When BiNiO3 in P2_1/m, no. 11 is calculated with r2SCAN+U, the sizes of spin moments (with spin-orbit coupling, Ni) is 1.65 μB. We ran DFT-r2SCAN on Cu2AgAu3 in P4/mmm and found that its absorption of a small sphere in water (400 to 700 nm) is 31 μm²/μm³ and its absorption of a small sphere in water (700 to 1350 nm) is 1.1 μm²/μm³. We ran DFT-r2SCAN on L21 AlPd2Zr and found that its interband ε2 (0.5 eV) is 40, its interband ε2 (0.75 eV) is 49, its interband ε2 (1 eV) is 33, its interband ε2 (1.25 eV) is 17, its interband ε2 (1.5 eV) is 11 and its interband ε2 (2 eV) is 9.2. When Al2Sr2Zn in C2/m, no. 12 is calculated with DFT-r2SCAN, the nearest neighbours (Al–Al) is 2.62 Å, the nearest neighbours (Zn–Al) is 2.67 Å, the nearest neighbours (Sr–Al) is 3.28 Å and the nearest neighbours (Sr–Zn) is 3.29 Å.